Task: estimate the r²SCAN result for a neutral vacancy on the Hf sublattice (V<sub>Hf</sub>) in HfB<sub>2</sub> (hafnium diboride) [#191] (referenced to elemental Hf) (remark: not checked against measurements).
Answer: defect formation enthalpy ΔH<sub>f</sub> 4.68 eV